Computed values

ZrWMo₂S₆Te₂ in Cm was studied in DFT-r2SCAN (remark: doubtful: it includes the strain energy of another functional's geometry), where its energy of mixing from W3ZrS6Te2 and Mo3ZrS6Te2 in the Imm2 structure equals 5.452 meV/atom. Within HSE06+D3(BJ), ZrW₂MoS₆Te₂ in Imm2 (remark: doubtful: it includes the strain energy of another functional's geometry) is found to have an energy of mixing from W3ZrS6Te2 and Mo3ZrS6Te2 in the Imm2 structure of 13.46 meV/atom.